siloxane-terminated α-quartz SiO2(0001), bare, etch step (*O)2SiF2 + HF(g) + HF(g) → (*O)SiF3 + *OH + HF(g) (HF breaking the Si-O back bond, with a second HF as the proton's relay; once the site has reacted with 2 HF), periodic slab with a lateral area of 1.44 nm²; rev-vdW-DF2//r2SCAN+rVV10 (remark: r2SCAN+rVV10 missed its lab check on barriers); E_a (from the adsorbed state) 0.75 eV; transition-state energy relative to the separated reactants 0.02 eV; reverse barrier height measured from the adsorbed product state 0.67 eV